Calculated properties

IrBa₃O₆ (C2/m, #12) / PBEsol0 / calculated energy band gap: 2.33 eV
Ba2SnIn (Cm), -4.5% uniaxial strain along [100], other dimensions held / PBEsol (remark: doubtful: it relaxed to a cell whose proportions differ from the given one's by over 8%) / D(E) averaged from about 0.2 eV below to about 0.2 eV above EF: 0.760 states/eV per atom / mean magnitude of the group velocity on the Fermi surface: 3.302 10⁵ m/s / strain energy per atom: 12.80 meV/atom / tension-positive uniaxial stress: -1.977 GPa
MoZr₅ (Cmmm, #65), pressure: 16 GPa / r2SCAN / atomic volume: 19.3 Å³/atom
CF₅NS₂ (P1̄, #2), pressure: 4.5 GPa / sX-LDA / calculated energy band gap: 4.09 eV
C₆H₁₀N₂O₄ (Ibam, #72), pressure: 1.5 GPa / MGGAC / calculated Eg (direct): 1.915 eV
W₂NbS₄Se₂ (P3̄m1, #164) / HSE06 / calculated energy band gap: 0.00 eV
RuMn₄Nb₅ (P4/mmm, #123) / LDA / calculated energy band gap: 0.00 eV
MoV₇ (I4/mmm, #139) / PBEsol / D(E) averaged from about 0.2 eV below to about 0.2 eV above EF: 1.515 states/eV per atom